| Compound | Symmetry | Theory | Result |
|---|---|---|---|
| trigonal RbNaHfF6 | P-31c, #163 | DFT-r2SCAN | modulus of elasticity in shear 9.4 GPa; Young's modulus 24.7 GPa; Poisson's coefficient ν 0.31; D_calc 3.90 g cm⁻³; bulk modulus −V(∂P/∂V) 20.6 GPa; universal elastic anisotropy index 1.3 |
| monoclinic V3Te4 | C2/m, #12 | DFT-r2SCAN | ε2^inter(0.5 eV) 16; ε2^inter(0.75 eV) 9.7; ε2^inter(1 eV) 9.2; ε2^inter(1.25 eV) 9.0; ε2^inter(1.5 eV) 10; ε2^inter(2 eV) 7.7 |